Computed values

a-Al2O3 on a-InGaZnO4, In atom (bonded to 5 O at 2.06 to 2.22 Å; 3.3 Å from the defect's centre; 1.3 Å into the amorphous InGaZnO4 from the interface) at an O vacancy with added S (charge +2; 0.7 Å into the amorphous InGaZnO4 from the interface) in a stack / HSE (remark: one small model of the interface; includes a wider rearrangement of the stack; atoms move off their sites) / intrinsic-atomic-orbital (IAO) charge of In (ground state) 1.24 e
SiO2 on InGaZnO4 (both amorphous, model 2), In atom (bonded to 5 O at 2.05 to 2.23 Å and 1 F at 2.20 Å; bonded to the added F; 2.6 Å into the amorphous InGaZnO4 from the interface) at an O vacancy with added F (charge +1; 3.5 Å into the amorphous InGaZnO4 from the interface) in a stack / HSE (remark: one small model of the interface) / intrinsic-atomic-orbital (IAO) charge of In (ground state) 1.28 e
a-Al2O3 on a-In3GaZn2O8, In atom (bonded to 4 O at 2.14 to 2.44 Å and 1 Ga at 2.71 Å; 1.9 Å from the defect's centre; 0.3 Å into the amorphous In3GaZn2O8 from the interface) at an O vacancy (charge 0; 1.1 Å into the amorphous In3GaZn2O8 from the interface) in a stack / HSE (remark: one small model of the interface; includes a wider rearrangement of the stack; atoms move off their sites) / intrinsic-atomic-orbital (IAO) charge of In (ground state) 0.89 e
a-HfO2 on a-InGa3Zn2O8, In atom (bonded to 6 O at 2.09 to 2.38 Å; 2.3 Å from the defect's centre; 2.8 Å into the amorphous InGa3Zn2O8 from the interface) at interstitial H (charge +1; 0.9 Å into the amorphous InGa3Zn2O8 from the interface) in a stack / HSE (remark: one small model of the interface) / intrinsic-atomic-orbital (IAO) charge of In (ground state) 1.24 e
amorphous Al2O3 on bixbyite In2O3(001), In atom (bonded to 5 O at 2.10 to 2.39 Å; 2.5 Å from the defect's centre; 1.1 Å into the bixbyite In2O3 from the interface) at an O vacancy (charge +2; 0.1 Å into the amorphous Al2O3 from the interface) in a stack / HSE (remark: one small model of the interface; includes a wider rearrangement of the stack) / intrinsic-atomic-orbital (IAO) charge of In (ground state) 1.28 e
a-HfO2 on a-In2O3, In atom (bonded to 4 O at 2.04 to 2.20 Å and 2 F at 2.30 to 2.37 Å; bonded to the added F; 4.4 Å into the amorphous In2O3 from the interface) at an O vacancy with added 2 F (charge 0; 5.5 Å into the amorphous In2O3 from the interface) in a stack / HSE (remark: one small model of the interface; includes a wider rearrangement of the stack) / intrinsic-atomic-orbital (IAO) charge of In (ground state) 1.27 e